Simulation summary

| crystal | space group | case | method | remark | result |
|---|---|---|---|---|---|
| amorphous SiO2 with 4.1 OH per nm² | - | N atom (in a molecule with no bond to the surface; bonded to 3 H; accepting an H bond from O, donating an H bond to O) of intact adsorbed NH3, coverage 0.69 per nm² | HSE06 ΔSCF on r2SCAN+rVV10 geometries | not checked against measurements; one small patch, and a learned potential made the glass; the surface is metastable, as it has a lower form | N 1s binding energy shift relative to N bonded to 3 H in gas-phase NH$_{3}$ 0.15 eV |
| amorphous In-Ga-Zn oxide (In:Ga:Zn = 1:2:1) | - | In atom (with a share of the trapped electrons; neighbours O at 2.19, 2.25, 2.25, 2.28 and 2.31 Å; nearest metal Ga at 2.76 Å; 1.67 Å from the defect) at an O vacancy (charge 0; the missing O was bonded to 1 In, 2 Ga and 1 Zn; nearest metals Ga at 1.6 Å, In at 1.7 Å, Ga at 2.5 Å, Zn at 2.6 Å and In at 3.8 Å) | HSE06 on r2SCAN geometries | such values missed their lab check, which had only other elements; a learned potential made the glass | ¹¹⁵In quadrupolar coupling constant C_Q -164 MHz; EFG asymmetry parameter η 0.31 |
| vacuum-separated HfO$_{2}$ (100) slab containing 6 cation layers and constructed from the monoclinic structure (space group P21/c) | - | 2 NH$_{3}$ adsorbed on each surface per 27 Å² cell | r2SCAN+rVV10 | not checked against measurements; sensitive to the arrangement of H; the k-mesh can miss a band edge | E$_{ea}$ relative to the bulk conduction-band edge (mean of both sides) -0.11 eV |
| O at the (10-12)[1-210] symmetric tilt grain boundary in hcp Ru | - | interstitial, 1.46 solute atoms per nm² | r2SCAN + Landauer transport | this method missed its lab check on pure metals' clean boundaries; may not be converged | change in specific resistance relative to the clean grain boundary 0.012 fΩ m²; area-specific resistance 0.556 fΩ m²; mean reflection coefficient for electrons 49.2 %; Landauer conductance divided by cross-sectional area 0.8854 ×10¹⁵ S/m² |
| LaPd3S4 | Pm-3n | r2SCAN structure | DFT (PBEsol) | - | resistivity–mean free path product, constant-λ approximation 28.5 ×10⁻¹⁶ Ω m² |
| amorphous InGaZnO4 (cooled at 270 K/ps) | - | O atom (of a hydroxyl; neighbours Ga at 1.94 Å (which has 5 O), Zn at 2.05 Å (5 O); H at 0.967 Å; 0.97 Å from the defect) at interstitial H (charge -1; as a hydroxyl; nearest metals Zn at 2.4 Å, Ga at 2.4 Å, Ga at 2.8 Å, Ga at 3.4 Å and Ga at 3.6 Å) | HSE06 on r2SCAN geometries | such values missed their lab check; a learned potential made the glass; metals trap two of the electrons, and in HSE06 such forms are almost never as stable as charge +1; includes a lasting rearrangement of the glass | nuclear quadrupole coupling constant C_Q of ¹⁷O -6.40 MHz; EFG asymmetry parameter η 0.80 |
| the gas-phase dissociation CH3CHF⁺ → CH3CF⁺ + H | - | parent molecule: 1-fluoroethyl radical | ωB97M-V//ωB97X-D3(BJ) | not checked against measurements | 0 K dissociation energy 4.86 eV |
| CHCHCHCCH* → CHCHCH* + CHC* on Hf/N-terminated HfN(100) | - | - | RPBE//rev-vdW-DF2 | the program warned about an electronic state | activation energy from the adsorbed reactant 1.07 eV |